| Formula | Case | Method | Remark | Distance between Fe and its nearest neighbor C in the +1 charge state [Å] | Fe dopant offset from the lattice site at q = +1 [Å] | Distance between Fe and its nearest neighbor C in the 0 charge state [Å] | Fe dopant offset from the lattice site at q = 0 [Å] |
|---|---|---|---|---|---|---|---|
| 4H-silicon carbide | iron-on-silicon substitution (FeSi), site 2b, first coordination shell 4 × C, average site–C distance 1.89 Å | DFT-r2SCAN | this charge state isn't settled | 1.88 | 0.02 | 1.89 | 0.01 |